PBEsol on r2SCAN geometries run on WSe2, struck W lattice atom, 2H polytype, bonded to 6 Se, 150-atom cell at 0 K, at r2SCAN+rVV10's lattice, kicked along [-1 0.5 0.5 0.29], 24° from pointing at a bonded neighbour, on a line that passes 1.0 Å from the Se atom 2.3 Å ahead, one trajectory after a recoil of 35.7 eV (remark: not checked against measurements) finished: stored defect energy after relaxation = 13.71 eV